## single Cu adatom at an A-type step on Cu(111) with Sn in every other edge site
transition-state theory on PBEsol with r²SCAN+rVV10's prefactor results
remark: the same calculation in r2SCAN+rVV10 missed its lab check on barriers; the adatom is metastable, as it's lower once it enters or rearranges the surface; the added element's arrangement is assumed; the prefactor is assumed, and may be tenfold off; only a scale, as the barrier is under 3 kT
rate per path of hopping on the terrace (25 °C): 2.2e+11 s⁻¹
rate per path of hopping on the terrace (100 °C): 3.8e+11 s⁻¹
rate per path of hopping on the terrace (250 °C): 7e+11 s⁻¹
rate per path of hopping on the terrace (400 °C): 9.9e+11 s⁻¹

## isolated Mg adatom at the B-type step (triangular microfacet) on Au(111)
transition-state theory on r²SCAN+rVV10 results
remark: this method missed its lab check on barriers
rate per path of hopping on the terrace (25 °C): 3.5e+10 s⁻¹
rate per path of hopping on the terrace (100 °C): 7.8e+10 s⁻¹

## isolated Au adatom at the B-type step (triangular microfacet) on Os(0001)
transition-state theory on r²SCAN+rVV10 results
remark: this method missed its lab check on barriers; only a scale, as the barrier is under 3 kT
rate per path of hopping on the terrace (400 °C): 8.3e+10 s⁻¹

## lone Cu adatom at a square-microfaceted A step on Ag(111)
transition-state theory on RPBE with r²SCAN+rVV10's prefactor results
remark: the same calculation in r2SCAN+rVV10 missed its lab check on barriers; only a scale, as the barrier is under 3 kT
rate per path of hopping on the terrace (25 °C): 1.2e+11 s⁻¹
rate per path of hopping on the terrace (100 °C): 2.2e+11 s⁻¹
rate per path of hopping on the terrace (250 °C): 4.1e+11 s⁻¹
rate per path of hopping on the terrace (400 °C): 5.8e+11 s⁻¹

## lone Rh adatom at a square-microfaceted A step on Hf(0001)
transition-state theory on r²SCAN+rVV10 with PBEsol's prefactor results
remark: this method missed its lab check on barriers; the slab's magnetism may be an artefact
rate per path of hopping on the terrace (25 °C): 2.6e+06 s⁻¹
rate per path of hopping on the terrace (100 °C): 4.3e+07 s⁻¹
rate per path of hopping on the terrace (250 °C): 1.1e+09 s⁻¹
rate per path of hopping on the terrace (400 °C): 6.4e+09 s⁻¹

## isolated Pt adatom at the B-type step (triangular microfacet) on Zn(0001)
transition-state theory on r²SCAN+rVV10 results
remark: this method missed its lab check on barriers; the prefactor is assumed, and may be tenfold off; only a scale, as the barrier is under 3 kT
rate per path of hopping on the terrace (25 °C): 3.1e+12 s⁻¹
rate per path of hopping on the terrace (100 °C): 4.4e+12 s⁻¹
rate per path of hopping on the terrace (250 °C): 7.3e+12 s⁻¹
rate per path of hopping on the terrace (400 °C): 1e+13 s⁻¹

## a single Al adatom at an A step (with a square microfacet), with Ti in every second site of its edge, of Al(111)
transition-state theory on r²SCAN+rVV10 with PBEsol's prefactor results
remark: this method missed its lab check on barriers; probably depends on the cell's size; the slab's magnetism may be an artefact; the added element's arrangement is assumed
rate per path of hopping on the terrace (25 °C): 4.5e+10 s⁻¹
rate per path of hopping on the terrace (100 °C): 1.2e+11 s⁻¹

## isolated Ru adatom at the B-type step (triangular microfacet) on Re(0001)
transition-state theory on PBEsol with r²SCAN+rVV10's prefactor results
remark: the same calculation in r2SCAN+rVV10 missed its lab check on barriers
rate per path of hopping on the terrace (25 °C): 7700 s⁻¹
rate per path of hopping on the terrace (100 °C): 430000 s⁻¹
rate per path of hopping on the terrace (250 °C): 4.3e+07 s⁻¹
rate per path of hopping on the terrace (400 °C): 5.5e+08 s⁻¹

## a single Rh adatom at an A step (with a square microfacet), with Bi in every second site of its edge, of Rh(111)
transition-state theory on RPBE with PBEsol's prefactor results
remark: the same calculation in r2SCAN+rVV10 missed its lab check on barriers; the adatom is metastable, as it's lower once it enters or rearranges the surface; the added element's arrangement is assumed; the prefactor is assumed, and may be tenfold off; only a scale, as the barrier is under 3 kT
rate per path of hopping on the terrace (250 °C): 2.8e+11 s⁻¹
rate per path of hopping on the terrace (400 °C): 5e+11 s⁻¹

## stepped V(110) surface with a single Al adatom at a close-packed step
transition-state theory on PBEsol results
remark: the same calculation in r2SCAN+rVV10 missed its lab check on barriers
rate per path of hopping on the terrace (25 °C): 5.9e+10 s⁻¹
rate per path of hopping on the terrace (100 °C): 1.3e+11 s⁻¹

## lone Sb adatom at a square-microfaceted A step on Pd(111)
transition-state theory on r²SCAN+rVV10 with PBEsol's prefactor results
remark: this method missed its lab check on barriers; the slab's magnetism may be an artefact; only a scale, as the barrier is under 3 kT
rate per path of hopping on the terrace (250 °C): 2.2e+11 s⁻¹
rate per path of hopping on the terrace (400 °C): 3.6e+11 s⁻¹

## lone Cr adatom at a square-microfaceted A step on Pt(111)
transition-state theory on PBEsol results
remark: the same calculation in r2SCAN+rVV10 missed its lab check on barriers; only a scale, as the barrier is under 3 kT
rate per path of hopping on the terrace (400 °C): 1.8e+11 s⁻¹

## isolated Pd adatom at the B-type step (triangular microfacet) on Ti(0001)
transition-state theory on PBEsol results
remark: the same calculation in r2SCAN+rVV10 missed its lab check on barriers; only a scale, as the barrier is under 3 kT
rate per path of hopping on the terrace (400 °C): 1.1e+11 s⁻¹